Formula & Symmetry & System & Method & Result \\
\hline
WB & No. 15 & - & DFT (PBEsol) & DOS within ~0.4 eV of E$_F$ 0.375 states/eV per atom \\
TiSnPt2Se8 & P-1 & Nb substituting for Pt, 1 in 4 & rVV10 & DOS within ~0.4 eV of E$_F$ 0.302 states/eV per atom \\
SrCrNiP2 & I-4m2 & Co substituting for Cr, 1 in 5 & DFT (PBEsol) & DOS within ~0.4 eV of E$_F$ 0.588 states/eV per atom \\
Cu2RhSe4 & P2/m & neutral N interstitial, 28-atom cell & r2SCAN meta-GGA & DOS within ~0.4 eV of E$_F$ 0.360 states/eV per atom \\
Y2Ag2Mg2Ga & Cm & - & HSE06 hybrid DFT & DOS within ~0.4 eV of E$_F$ 0.494 states/eV per atom; mixing enthalpy with respect to C2/m Y$_2$Ag$_2$Ga$_3$ and C2/m Y$_2$Ag$_2$Mg$_3$ 7.308 meV/atom \\
BaPdN & P42/mmc & C substituting for N, 1 in 8 & HSEsol & DOS within ~0.4 eV of E$_F$ 0.340 states/eV per atom \\
NbMoS4 & - & Al substituting for Mo in a sheet, under +4% of biaxial strain in its plane, 25% Al & DFT (PBEsol) & DOS within ~0.4 eV of E$_F$ 0.441 states/eV per atom \\
TiMo$_3$S$_6$Te$_2$ & No. 1 & - & r2SCAN+D3(BJ) & DOS within ~0.4 eV of E$_F$ 0.348 states/eV per atom \\
Cr$_3$B$_2$ & No. 127 & neutral antisite chromium on the boron sublattice, 30-atom supercell & DFT (PBEsol) & DOS within ~0.4 eV of E$_F$ 0.748 states/eV per atom \\
MnFeRh$_4$Al$_2$ & No. 123 & manganese-site magnesium, site fraction 1/4 & DFT (PBEsol) & DOS within ~0.4 eV of E$_F$ 0.480 states/eV per atom; spin polarisation near the Fermi level -16.33 %; total spin magnetic moment of the cell 30.82 Bohr magnetons; maximum spin magnetic moment on a single atom 3.598 Bohr magnetons \\
Ca$_2$Cu$_3$ZnGe$_4$ & No. 115 & neutral antisite copper on the germanium sublattice (site 2 of 3), 30-atom supercell & DFT (PBEsol) & DOS within ~0.4 eV of E$_F$ 0.329 states/eV per atom \\
Ba2Mg4GaSn3 & C222 & Cd substituting for Mg (site 2 of 3), 1 in 12 & DFT (PBEsol) & DOS within ~0.4 eV of E$_F$ 0.349 states/eV per atom \\
TiMo7 & P4/mmm & Nb substituting for Mo (site 2 of 4), 1 in 28 & r2SCAN meta-GGA & DOS within ~0.4 eV of E$_F$ 0.541 states/eV per atom \\
BaIr & R-3m & - & SOGGA11 & DOS within ~0.4 eV of E$_F$ 1.199 states/eV per atom; maximum spin magnetic moment on a single atom 0.000 Bohr magnetons \\
Hf$_2$Zr$_2$TaSe$_{10}$ & No. 164 & neutral hafnium interstitial, 45-atom supercell & rev-vdW-DF2 & DOS within ~0.4 eV of E$_F$ 0.349 states/eV per atom \\
TiW$_7$ & No. 123 & neutral missing titanium atom, 32-atom supercell & DFT (PBEsol) & DOS within ~0.4 eV of E$_F$ 0.551 states/eV per atom \\